Calculations on La2BiO2 (I4/mmm) with r²SCAN yield a net magnetic moment μ of 0.00 μ_B/atom.
Calculations on Hf6TeO14 (P-1) with r²SCAN yield a net magnetic moment μ of 0.00 μ_B/atom.
Calculations on Zr8Al (I4/mmm) with r²SCAN yield a net magnetic moment μ of 0.00 μ_B/atom.
Calculations on TbBi2O4Cl (P4/mmm) with HSE (remark: 4f moments left out) yield a net magnetic moment μ of 0.00 μ_B/atom.
With r2SCAN+rVV10, we obtain for Sn2SiS4 (P2_1/c) a net magnetic moment μ of 0.00 μ_B/atom.
Calculations on Ba5Sr3Ca8Si8 (Pm) with r2SCAN+rVV10 yield a net magnetic moment μ of 0.00 μ_B/atom.
With r²SCAN, we obtain for EuCu11SiO4(PO4)3 (Cm) (remark: the magnetic order is undecided) a net magnetic moment μ of 0.22 μ_B/atom.
With r²SCAN, we obtain for RhPt5Ge2 (P2_1/m) a net magnetic moment μ of 0.00 μ_B/atom.
With HSE, we obtain for CuZnGeO4 (P21/c) (remark: the magnetic order is undecided) a net magnetic moment μ of 0.00 μ_B/atom.
Calculations on Ag2Hg2SiSeS4 (C2) with r²SCAN yield a net magnetic moment μ of 0.00 μ_B/atom.
With r²SCAN, we obtain for Cu18Ni4Te15 (P4mm) a net magnetic moment μ of 0.00 μ_B/atom.
With r2SCAN+rVV10, we obtain for Ti16N17 (P-1) a net magnetic moment μ of 0.00 μ_B/atom.
With GGA-PBEsol, we obtain for Ta3WNi2N (Fd-3m) a net magnetic moment μ of 0.00 μ_B/atom.
With r²SCAN, we obtain for La2Ag2Ti2GeO10 (I4/mmm) a net magnetic moment μ of 0.00 μ_B/atom.
Calculations on SrAg2O2 (I4_1/amd) with r²SCAN yield a net magnetic moment μ of 0.00 μ_B/atom.
With r2SCAN+rVV10, we obtain for GeSe (Cmcm) a net magnetic moment μ of 0.00 μ_B/atom.